Computed values

crystal & system & method & remark & Bader charge on the adsorbate (net) [e] & adsorption-induced work function shift Δφ [eV] & largest harmonic frequency of the adsorbed species [1/cm] \\
\hline
MoF6 adsorbed on Mo(321) precovered with 16.2 B per nm² & 1.11 nm² cell & rev-vdW-DF2 & the search may have missed a lower arrangement of the layer & -1.29 & 0.81 & 667 \\